DFT results

We ran HSE06 on r2SCAN geometries on an H atom (neighbours Zn at 1.65 Å (which has 3 O), In at 2.08 Å (5 O); nearest O at 2.48 and 2.62 Å) at interstitial H (charge 0; as H on metal; nearest metals Zn at 1.6 Å, In at 2.1 Å, Zn at 3.2 Å, In at 3.5 Å and Ga at 3.6 Å) in amorphous InGaZnO<sub>4</sub> with a low mass density of 4.75 g cm⁻³ (remark: a learned potential made the glass; the structure isn't a minimum in HSE06; this form is never the stable one in HSE06) and found that its integrated s spin density within the atom's PAW sphere is 0.178 electrons. When the reaction BCl3 → BCl2* + Cl* on a-HfO<sub>2</sub> with a surface OH coverage of 6.7 per nm² (supercell area 1.19 nm², p<sub>gas</sub> = 10 Pa) is calculated with transition-state theory on r2SCAN+rVV10 (remark: this method missed its lab check on sticking probabilities; includes a surface proton's move; one patch of a glass that a learned potential made; other bonds change too), the log10 of the pre-exponential factor for the reaction from the adsorbed state in s⁻¹ at 250 °C is 13.2 and the log10 of the rate constant from the adsorbed state in s⁻¹ at 250 °C is 12.0.